Within vdW-DF3-opt2, NaGaS₂ in I4̄2d is found to have a theoretical direct band gap of 2.440 eV.
Within optB88-vdW, C2H3InClN in P21/m (at 0.5 GPa) is found to have a theoretical direct band gap of 0.415 eV.
Within r2SCAN, Li₂SnF₆ in P321 (-1% biaxial strain parallel to (101̄0)) (remark: doubtful: the cell may not be fully relaxed) is found to have a theoretical direct band gap of 6.492 eV.
C₁₇H₂₂B₁₀ in P1̄ (P = 4 GPa) was studied in SCAN+rVV10, where its theoretical direct band gap equals 2.017 eV.
InSiTe₃ in C2/m was studied in rev-vdW-DF2, where its theoretical direct band gap equals 0.490 eV.
Within r2SCAN, ordered Sc₀.₆₂₅Ga₀.₃₇₅N in C222 is found to have a theoretical direct band gap of 1.513 eV.
Within HSE06, PbBiSe₂F in P4/nmm (in the BaBiSe₂F lattice) is found to have a theoretical direct band gap of 1.238 eV and a median photon energy hν for optical transitions of 2.564 eV.
C₂H₈FN₄O₄P in Cc (P = 3 GPa) was studied in r²SCAN+D3(BJ), where its theoretical direct band gap equals 5.491 eV.